Computed values

Ta5NbCd3Ag (Amm2) by LDA (remark: doubtful: it includes the strain energy of another functional's geometry) => energy relative to the composition-weighted average of Ta6Cd3Ag and Nb6Cd3Ag in their Amm2 forms 4.941 meV per atom